Computed values

the reaction SiH2Cl2* → SiHCl2* + H* on Si-terminated C54-TiSi2(111) by r²SCAN+rVV10//rev-vdW-DF2 (remark: not checked against measurements) => reaction energy for separately adsorbed reactants and products -0.47 eV